Computed values

- AgZn3GaS5 [P1]: derived from AMSET without the carriers' screening of phonons (r²SCAN's bands fitted to HSE06's, with spin-orbit coupling), and from the phonons' Boltzmann equation (r²SCAN+rVV10) peak p-type ZT at 900 K with the lattice thermal conductivity scaled from 300 K 0.304
- Pt6TaZr [No. 194]: DFT-r2SCAN atomic volume 15.9 Å^3/atom
- In4As3Te [No. 121]: r²SCAN+rVV10 net magnetization 0.00 μ_B/atom
- TmCoSi2 [Cmcm]: DFT-r2SCAN formation enthalpy -0.75 eV atom⁻¹